amorphous InGaZnO4 quenched at 270 K/ps, Zn atom (bonded to 3 O and 1 H; to 3 O without the defect; 1.89 Å from the defect) at an O vacancy holding two H (charge 0; as two H on metals; the missing O was bonded to 2 In and 1 Ga; nearest metals Ga at 1.8 Å, In at 2.3 Å, Zn at 2.8 Å, In at 2.9 Å and Zn at 3.5 Å) | r2SCAN (remark: not checked against measurements; a learned potential made the glass; includes a lasting rearrangement of the glass; with the core hole its sign may differ) | initial-state ΔBE(Zn 1s) vs. the Zn mean in the defect-free film 0.36 eV | initial-state Zn 1s core-level binding energy shift relative to the same atom in the defect-free structure -0.33 eV